According to r2SCAN+rVV10, triclinic C$_{15}$H$_{18}$N$_2$O$_2$S [P$\bar{1}$, #2] has a mean Bader charge (C) of 0.08 e, a mean Bader charge (H) of 0.07 e, a mean Bader charge (O) of -1.40 e, a mean Bader charge (N) of -1.44 e and a mean Bader charge (S) of 3.19 e.